DFT results

Crystal	Case	Method	Remark	Change in work function on coating [eV]
adsorbate-free Cu(111) surface	ordered monolayer of the sulfonic acid C6H6O3S (R-SO3H → RSO3* + ½ H2, R = phenyl), grafting density 4.55 molecules/nm², 2 per simulation cell	BEEF-vdW on rev-vdW-DF2 geometries	this kind of calculation missed its lab check; such changes were mostly too negative	-2.06